C13H12O4 (P21) was studied in r²SCAN+rVV10, where its conduction-band effective mass equals 15.00 m_e.

V3Al (Fm-3m, cubic) was studied in r2SCAN meta-GGA, where its conduction-band effective mass equals 0.47 m_e.

Ca3Ce2PuN6 (C2/m, monoclinic) was studied in r2SCAN meta-GGA, where its conduction-band effective mass equals 12.00 m_e.

Within r²SCAN+rVV10, CsSrBr2Cl (P4/mbm, tetragonal) is found to have a conduction-band effective mass of 0.39 m_e.